[PBE] MoGeSi in I4mm, (110) surface, 9.3 Å film: near-Fermi-level density of states (DOS, window half-width ≈ 0.2 eV) = 0.584 states/eV per atom
[r²SCAN] PtCu5(100) slab in #12, 15.7 Å thick film: near-Fermi-level density of states (DOS, window half-width ≈ 0.2 eV) = 0.329 states/eV per atom
[PBE+D3(BJ)] Au3Mg2 in #164: near-Fermi-level density of states (DOS, window half-width ≈ 0.2 eV) = 0.340 states/eV per atom
[LDA] GeGaSbTe4 in #160: near-Fermi-level density of states (DOS, window half-width ≈ 0.2 eV) = 0.402 states/eV per atom
[PBEsol] tungsten disilicide (WSi2), (001)-oriented film, around 12 Å in thickness: near-Fermi-level density of states (DOS, window half-width ≈ 0.2 eV) = 0.477 states/eV per atom
[PBE] ZrMoN2(11-20) slab in #187, 7.3 Å thick film: near-Fermi-level density of states (DOS, window half-width ≈ 0.2 eV) = 0.441 states/eV per atom
[PBE] FeNi(11-20) slab in #166, 8.8 Å thick film: near-Fermi-level density of states (DOS, window half-width ≈ 0.2 eV) = 1.052 states/eV per atom, spin polarization P close to the Fermi level = -67.29 %, largest local spin magnetic moment μ_spin = 2.963 μB
[PBE] titanium monoselenide (TiSe) in #62: near-Fermi-level density of states (DOS, window half-width ≈ 0.2 eV) = 0.579 states/eV per atom